First-principles data

r2SCAN+rVV10 gives CsLiHg2Br6 (P1) a signed distance to the hull of all other phases (positive above) of 18 meV/atom.
r2SCAN+rVV10 gives MgAgP (Fddd) a ρ of 4.41 g/cm3 and a cohesive energy of 3.22 eV atom⁻¹.
r2SCAN+U gives Li3MnScO3F2 (P3m1) a net magnetization of 0.00 μB per atom.
r2SCAN gives Hf6PdSb (Fm-3m) a net magnetization of 0.00 μB per atom.
r2SCAN gives LiTaWO6 (R3) an average volume per atom of 11.6 A^3/atom.
r2SCAN predicts that NaCrOF2 (Pnma) has a largest local moment of 2.26 μ_B, a magnetisation μ0M of 0.00 T and an energy of the lowest non-ferromagnetic order relative to the ferromagnetic state of -97.3 meV per magnetic atom.
PBE predicts that Ta10O7 (I4/mmm) has an enthalpy of formation of -1.59 eV atom⁻¹.
r2SCAN predicts that CaC2 (calcium acetylide) (Cmcm) has an enthalpy of formation of -0.08 eV atom⁻¹. In experiments on CaC2 (C11, I4/mmm), the formation enthalpy is -59.8 kJ/mol (298 K).
r2SCAN+rVV10 gives Ba2OICl (C2/m) a net magnetization of 0.00 μB per atom.
PBE predicts that K(NH3)BH4 (R3m) has an average volume per atom of 11.3 A^3/atom.
r2SCAN+U predicts that CoCrO4 (Cmmm) has a ρ of 5.39 g/cm3, a signed distance to the hull of all other phases (positive above) of 105 meV/atom and a DOS at the Fermi level of 0.19 per eV per atom. As measured, CoCrO4 (phase not stated) has a density of 4 g/cm³ (298 K).
r2SCAN predicts that CuBeP (P4/nmm) has a net magnetization of 0.00 μB per atom.
r2SCAN+rVV10 gives Cs2FeNiH6 (Fm-3m) a net magnetization of 0.00 μB per atom.
PBE gives Ba3SiO4Te (P3m1) a net magnetization of 0.00 μB per atom.
r2SCAN+rVV10 predicts that K2Cu3Cl2F6 (R-3m) has an average volume per atom of 17.9 A^3/atom.
r2SCAN gives Mg2AlB2 (P-6m2) an average volume per atom of 13.4 A^3/atom.